Calculated properties

## PbB2TeO6 [R-3]
r2SCAN+rVV10 results
density: 5.87 g/cm³
energy above competing phases: 147 meV/atom
cohesive energy: 5.36 eV/atom